Simulation summary

crystal	symmetry	method	remark	ΔE_f [eV atom⁻¹]
AuAg3O6	P1, no. 1	PBEsol+D3(BJ)	doubtful: it includes the strain energy of another functional's geometry	-0.1
Pb5Mg2Se2Te5	R3m, no. 160	MS0	doubtful: it includes the strain energy of another functional's geometry	-0.5